When LiFeF$_{6}$ (space group P312, no. 149) is calculated with GAM, the heat of formation is -1.97 eV atom⁻¹.

When Mg2SiS4 (space group Fd-3m) is calculated with PBEsol, the heat of formation is -1.06 eV atom⁻¹.

When TiO2 (space group Pmmn) is calculated with MS1, the heat of formation is -3.15 eV atom⁻¹. In experiments on TiO2 (phase not stated), the formation enthalpy is -944 kJ/mol, or -3.261 eV/atom (298 K).

We ran PBEsol on ZnSiGeO$_{5}$ (space group C2/c, no. 15) and found that its heat of formation is -2.01 eV atom⁻¹.